Simulation summary

crystal & space group & case & method & remark & result \\
\hline
SmBi2O4Cl & P4/mmm & electrons & HSE & - & maximum power factor divided by relaxation time at 300 K 2.4 ×10¹⁰ W/(m K² s); maximum power factor divided by relaxation time at 600 K 6.7 ×10¹⁰ W/(m K² s); maximum power factor divided by relaxation time at 900 K 12 ×10¹⁰ W/(m K² s) \\
Engel's salt (KMgH$_9$C$_2$O$_{10}$) & - & free carriers (electrons) & r2SCAN+SOC & - & maximum power factor divided by relaxation time at 300 K 3.2 ×10¹⁰ W/(m K² s); maximum power factor divided by relaxation time at 600 K 8.9 ×10¹⁰ W/(m K² s); maximum power factor divided by relaxation time at 900 K 15 ×10¹⁰ W/(m K² s) \\
NbO$_6$SrV & P3 & holes & HSE06+SOC & - & maximum power factor divided by relaxation time at 300 K 29 ×10¹⁰ W/(m K² s); maximum power factor divided by relaxation time at 600 K 33 ×10¹⁰ W/(m K² s); maximum power factor divided by relaxation time at 900 K 31 ×10¹⁰ W/(m K² s) \\
Br$_6$In$_2$Zr & P4/mnc & holes & HSE06+SOC & - & maximum power factor divided by relaxation time at 300 K 10 ×10¹⁰ W/(m K² s); maximum power factor divided by relaxation time at 600 K 17 ×10¹⁰ W/(m K² s); maximum power factor divided by relaxation time at 900 K 21 ×10¹⁰ W/(m K² s) \\
BaMgO2 & P3121 & electrons & HSE06+SOC & - & maximum power factor divided by relaxation time at 300 K 2.7 ×10¹⁰ W/(m K² s); maximum power factor divided by relaxation time at 600 K 7.4 ×10¹⁰ W/(m K² s); maximum power factor divided by relaxation time at 900 K 13 ×10¹⁰ W/(m K² s) \\
In$_3$S$_6$Sc & R3 & free carriers (electrons) & r2SCAN+SOC & - & maximum power factor divided by relaxation time at 300 K 11 ×10¹⁰ W/(m K² s); maximum power factor divided by relaxation time at 600 K 21 ×10¹⁰ W/(m K² s); maximum power factor divided by relaxation time at 900 K 31 ×10¹⁰ W/(m K² s) \\
zinc nitride fluoride & Pna2$_1$ & holes & r2SCAN+SOC & - & maximum power factor divided by relaxation time at 300 K 15 ×10¹⁰ W/(m K² s); maximum power factor divided by relaxation time at 600 K 30 ×10¹⁰ W/(m K² s); maximum power factor divided by relaxation time at 900 K 38 ×10¹⁰ W/(m K² s) \\
Pd(AsF6)2 & P-1 & holes & r2SCAN+SOC & The undoped crystal's own electrons and holes change the coefficient by 10 μV/K or more up to 10¹⁹ per cm³ at 600 K and up to 10²⁰ at 900 K, and the second set's often at heavier doping and lower temperature too. Those values, of which some even have their sign reversed, hang on the gap, and on giving electrons and holes the same relaxation time. r2SCAN usually makes a gap too narrow. HSE06 gives these bands a gap of 2.97 eV; The holes are so heavy that they may hop rather than move in bands, which the calculation assumes & maximum power factor divided by relaxation time at 300 K 2.6 ×10¹⁰ W/(m K² s); maximum power factor divided by relaxation time at 600 K 1.6 ×10¹⁰ W/(m K² s); maximum power factor divided by relaxation time at 900 K 1.1 ×10¹⁰ W/(m K² s) \\
lithium azide & C2/m & free carriers (electrons) & HSE06+SOC & - & maximum power factor divided by relaxation time at 300 K 15 ×10¹⁰ W/(m K² s); maximum power factor divided by relaxation time at 600 K 48 ×10¹⁰ W/(m K² s); maximum power factor divided by relaxation time at 900 K 76 ×10¹⁰ W/(m K² s) \\
monazite-type calcium selenate & - & holes & r2SCAN+SOC & The holes are so heavy that they may hop rather than move in bands, which the calculation assumes & maximum power factor divided by relaxation time at 300 K 8.3 ×10¹⁰ W/(m K² s); maximum power factor divided by relaxation time at 600 K 11 ×10¹⁰ W/(m K² s); maximum power factor divided by relaxation time at 900 K 11 ×10¹⁰ W/(m K² s) \\
AgF$_3$Rb & I4/mcm & free carriers (electrons) & r2SCAN+SOC & The undoped crystal's own electrons and holes change the coefficient by 10 μV/K or more up to 10²¹ per cm³ at 300 K, up to 10²¹ at 600 K and up to 10²¹ at 900 K, and the second set's often at heavier doping and lower temperature too. Those values hang on the overlap, and on giving electrons and holes the same relaxation time. r2SCAN can close a real gap. HSE06 gives these bands no gap & maximum power factor divided by relaxation time at 300 K 1.2 ×10¹⁰ W/(m K² s); maximum power factor divided by relaxation time at 600 K 1.1 ×10¹⁰ W/(m K² s); maximum power factor divided by relaxation time at 900 K 0.15 ×10¹⁰ W/(m K² s) \\
AgI & F-43m & holes & r2SCAN+SOC & - & maximum power factor divided by relaxation time at 300 K 6.8 ×10¹⁰ W/(m K² s); maximum power factor divided by relaxation time at 600 K 19 ×10¹⁰ W/(m K² s); maximum power factor divided by relaxation time at 900 K 37 ×10¹⁰ W/(m K² s) \\
Mo$_3$S$_2$Se$_4$ & P3m1 & holes & r2SCAN+SOC & The undoped crystal's own electrons and holes change the coefficient by 10 μV/K or more up to 10¹⁸ per cm³ at 600 K and up to 10¹⁹ at 900 K, and the second set's often at heavier doping and lower temperature too. Those values, of which some even have their sign reversed, hang on the gap, and on giving electrons and holes the same relaxation time. r2SCAN usually makes a gap too narrow. HSE06 gives these bands a gap of 0.83 eV & max. power factor/τ (Seebeck magnitude ≥ 100 μV/K, T = 300 K) 6.1 ×10¹⁰ W/(m K² s) \\
CdCu$_2$SeSnTe$_3$ & Cm & free carriers (electrons) & HSE06+SOC & - & max. power factor/τ (Seebeck magnitude ≥ 100 μV/K, T = 600 K) 8.6 ×10¹⁰ W/(m K² s) \\
pseudobrookite Ga$_2$O$_5$Ti & - & holes & HSE06+SOC & - & maximum power factor divided by relaxation time at 300 K 16 ×10¹⁰ W/(m K² s); maximum power factor divided by relaxation time at 600 K 37 ×10¹⁰ W/(m K² s); maximum power factor divided by relaxation time at 900 K 51 ×10¹⁰ W/(m K² s) \\
MoO$_6$TeZn & P2$_1$2$_1$2 & free carriers (electrons) & HSE06+SOC & - & maximum power factor divided by relaxation time at 300 K 14 ×10¹⁰ W/(m K² s); maximum power factor divided by relaxation time at 600 K 36 ×10¹⁰ W/(m K² s); maximum power factor divided by relaxation time at 900 K 47 ×10¹⁰ W/(m K² s) \\